First-principles data

NbW₃MoC₅ (P3m1, no. 156), neutral Mo vacancy, 40-atom supercell, elemental reference states by optB86b-vdW (remark: doubtful: it includes the strain energy of another functional's geometry) → defect formation energy 6.1 eV
PdSi2P3 (Imm2), neutral P vacancy (next to 1 Pd and 3 Si), 30-atom cell, from the pure elements by DFT (PBEsol) → defect formation energy 2.8 eV